Formula & Case & Method & Remark & log₁₀(k/s⁻¹) at 200 °C & log₁₀(k/s⁻¹) at 300 °C & log₁₀(k/s⁻¹) at 400 °C \\
\hline
oxygen in-diffusion at Ru(10-11) & adsorbed oxygen at 4.5 atoms per nm² (3 per cell), only the most loosely bound atom leaving the adlayer, from its most favorable surface site to its most favorable site at most 2.15 Å below the surface & r2SCAN+rVV10 + harmonic transition-state theory on rescaled rev-vdW-DF2 geometries and vibrations & not checked against measurements & -20.2 & -14.5 & -10.5 \\